Simulation summary

Compound, System, Theory, Mean NN distance [Å], Film thickness t from the outermost nuclear positions [Å], Shortest interatomic distance [Å]
NiAs-type CrSb (112̄0) surface, 8.0-Å-thick slab, DFT-PBE, 2.694, 6.273, 2.680